DFT results

Within B3LYP-D4/C-PCM, the first intermediate (IM1) of the aqueous WO2(OH)-OWO2OH + H3PO4 reaction (W–O cleavage, WO3 cluster model) (4 further explicit waters, etchant at 1 mol/L, a path on which the metal first binds the new group; at this point: with the bond whole and a new group other than water on the metal) is found to have a W-O distance (bond to the leaving group) of 1.894 Å.